DFT results

According to PBEsol+D3(BJ)+SOC, InAuI$_2$ (space group C2/m) (+1% uniaxial deformation along [100]) has a calculated energy band gap of 0.33 eV.

At the WC level, AuGaI$_4$ (space group I-4) (in the AgGaI$_4$ lattice) shows a calculated smallest direct gap of 1.851 eV.